Computed values

Q: What does HSE give for Ga$_{2}$BAs$_{3}$ (I$\bar{4}$m2, No. 119) (+3% biaxial strain parallel to (001))?
A: The calculated bandgap is 1.2 eV.

Q: What does PET-MAD-S 1.6 (machine-learned potential) give for ZnPdAu6 (I4/mmm)?
A: The enthalpy of formation is -0.1 eV atom⁻¹.

Q: What does r²SCAN give for Sn2Si3Ge3 (Pm) (-1% uniaxial strain along [001])?
A: The energy relative to the unstrained structure is 1.009 meV/atom and the uniaxial stress (tension positive) is -1.322 GPa.

Q: What does r²SCAN give for CsWBr$_{6}$ (R$\bar{3}$m, No. 166) (+1.5% biaxial strain parallel to (0001)) (remark: without LO-TO splitting)?
A: The highest-frequency Γ mode without LO–TO splitting is 229 cm⁻¹.

Q: What does r²SCAN give for LuZr$_{2}$NbO$_{8}$ (I$\bar{4}$, No. 82)?
A: The electron effective mass is 1.98 m_0.

Task: estimate the GGA-PBEsol result for RbSrBiBr$_{6}$ (P312, No. 149).
Answer: electron effective mass 0.98 m_0

Task: estimate the HSE result for Ni$_{6}$SiGa (P4/mmm, No. 123).
Answer: spin polarization P close to the Fermi level 89.32 % and largest atomic spin magnetic moment 0.647 μB

Task: estimate the PET-OMAD-S (machine-learned potential) result for β1-Ni$_{3}$Si (uniaxial [110] strain of +2%, laterally clamped) (remark: without LO-TO splitting).
Answer: highest-frequency Γ mode without LO–TO splitting 324 cm⁻¹